{"formula": "(100) Mg₂Rh₂Si surface", "sg": "P4/mbm, tetragonal", "case": "thickness t = 12.1 Å", "xc": "DFT (r2SCAN)", "density of states within about 0.2 eV of the Fermi level [states/eV per atom]": 0.534}
{"formula": "(101) La₂PdRh₂ surface", "sg": "P4/mbm, tetragonal", "case": "thickness t = 5.1 Å", "xc": "r2SCAN+SOC", "density of states within about 0.2 eV of the Fermi level [states/eV per atom]": 0.519}
{"formula": "(010) Al₄Ge₂La₃ surface", "sg": "C2/m, monoclinic", "case": "thickness t = 6.5 Å", "xc": "HISS+SOC", "density of states within about 0.2 eV of the Fermi level [states/eV per atom]": 0.457}
{"formula": "(110) AlMgNi₂ surface", "sg": "P4/mmm, tetragonal", "case": "thickness t = 4.1 Å", "xc": "DFT (r2SCAN)", "density of states within about 0.2 eV of the Fermi level [states/eV per atom]": 0.752}
{"formula": "(110) InPd₈ surface", "sg": "I4/mmm, tetragonal", "case": "thickness t = 5.9 Å", "xc": "DFT-LDA", "density of states within about 0.2 eV of the Fermi level [states/eV per atom]": 1.403}
{"formula": "(100) Ag₈Al surface", "sg": "I4/mmm, tetragonal", "case": "thickness t = 17.1 Å", "xc": "AM05", "remark": "doubtful", "density of states within about 0.2 eV of the Fermi level [states/eV per atom]": 0.264}
{"formula": "MgPtIn", "sg": "I4mm", "xc": "mBEEF", "density of states within about 0.2 eV of the Fermi level [states/eV per atom]": 0.292, "mean Fermi velocity [10⁵ m/s]": 8.903}
{"formula": "(100) Si₂U surface", "sg": "I4₁/amd, tetragonal", "case": "thickness t = 5.8 Å", "xc": "optB86b-vdW", "density of states within about 0.2 eV of the Fermi level [states/eV per atom]": 2.422}
{"formula": "YTaGe", "sg": "P4/nmm", "case": "(100) surface, 10.0 Å film", "xc": "hybrid DFT (HSE06)", "density of states within about 0.2 eV of the Fermi level [states/eV per atom]": 0.596}
{"formula": "(112̄0) PdPt surface", "sg": "P6̄m2, hexagonal", "case": "thickness t = 12.2 Å", "xc": "DFT-LDA", "remark": "doubtful", "density of states within about 0.2 eV of the Fermi level [states/eV per atom]": 1.996}
{"formula": "Cr3Fe3GeAs2", "sg": "P-62m", "case": "(10-10) surface, 10.2 Å film", "xc": "DFT (PBEsol)", "density of states within about 0.2 eV of the Fermi level [states/eV per atom]": 0.894, "spin polarisation near the Fermi level [%]": 20.75, "largest spin moment on one atom [μB]": 2.749}
{"formula": "(100) Au₂BaGaMg surface", "sg": "I4̄m2, tetragonal", "case": "thickness t = 8.9 Å", "xc": "DFT (PBEsol)", "remark": "doubtful", "density of states within about 0.2 eV of the Fermi level [states/eV per atom]": 0.493}
{"formula": "CoMg₄", "sg": "C2/c, monoclinic", "xc": "DFT-LDA", "density of states within about 0.2 eV of the Fermi level [states/eV per atom]": 0.590, "spin polarisation near the Fermi level [%]": -33.86, "largest spin moment on one atom [μB]": 0.849}
{"formula": "(101̄1) In₄MgNi₂ surface", "sg": "R3̄m, rhombohedral", "case": "thickness t = 3.7 Å", "xc": "DFT (PBEsol)", "remark": "doubtful", "density of states within about 0.2 eV of the Fermi level [states/eV per atom]": 0.549}
{"formula": "Hf2CN", "sg": "P4/nmm", "xc": "r2SCAN+SOC", "density of states within about 0.2 eV of the Fermi level [states/eV per atom]": 0.178}
{"formula": "Hf2RuZn", "sg": "P4/mmm", "case": "(110) surface, 11.4 Å film", "xc": "DFT (PBEsol)", "density of states within about 0.2 eV of the Fermi level [states/eV per atom]": 0.508}
{"formula": "ordered Ga₀.₄Al₀.₆", "sg": "R3̄m, rhombohedral", "xc": "r2SCAN+SOC", "density of states within about 0.2 eV of the Fermi level [states/eV per atom]": 0.356}
{"formula": "(112̄0) SeSiY₂ surface", "sg": "R3̄m, rhombohedral", "case": "thickness t = 10.1 Å", "xc": "DFT-LDA", "density of states within about 0.2 eV of the Fermi level [states/eV per atom]": 0.607}
{"formula": "(110) AuCaLaPd surface", "sg": "F4̄3m, cubic", "case": "thickness t = 5.1 Å", "xc": "hybrid DFT (HSE06)", "density of states within about 0.2 eV of the Fermi level [states/eV per atom]": 0.652}
{"formula": "AlCCrTa", "sg": "P6₃mc, hexagonal", "xc": "DFT (r2SCAN)", "remark": "doubtful: the cells may be in different spin or electronic states, so their differences needn't come from the stated change", "density of states within about 0.2 eV of the Fermi level [states/eV per atom]": 0.496}
{"formula": "(101̄0) AuPt₂Y₃Zn₃ surface", "sg": "P6̄2m, hexagonal", "case": "thickness t = 18.9 Å", "xc": "OFR2", "density of states within about 0.2 eV of the Fermi level [states/eV per atom]": 0.698}
{"formula": "(100) Ir₂Si surface", "sg": "Pnma, orthorhombic", "case": "thickness t = 7.9 Å", "xc": "HSEsol", "density of states within about 0.2 eV of the Fermi level [states/eV per atom]": 0.419}
{"formula": "(101̄0) Al₂B₆Mg surface", "sg": "P6/mmm, hexagonal", "case": "thickness t = 9.1 Å", "xc": "hybrid DFT (HSE06)", "density of states within about 0.2 eV of the Fermi level [states/eV per atom]": 0.159}
{"formula": "(010) Cr₂V surface", "sg": "Cmcm, orthorhombic", "case": "thickness t = 18.2 Å", "xc": "DFT (r2SCAN)", "density of states within about 0.2 eV of the Fermi level [states/eV per atom]": 0.655}